CuH8C10O4F6 (P-1, no. 2) by r²SCAN+rVV10 shifted to the HSE06 gap -> refractive index n (λ → ∞) 1.63, electronic contribution to the dielectric constant 2.67, refractive index at 589 nm 1.66, optical anisotropy Δn in the long-wavelength limit 0.290, optical birefringence at 589 nm 0.328, Abbe value 28
PaTiCl6 (C2/m, no. 12) by r²SCAN+U+rVV10 -> hole mass mh along the layers 22 m₀, mh* (DOS) 17 m₀, effective density of states for holes at room temperature 1.8e+21 cm^-3, ΔE to next VB (same spin) 0.32 eV, energy distance to the opposite-spin VBM 2.97 eV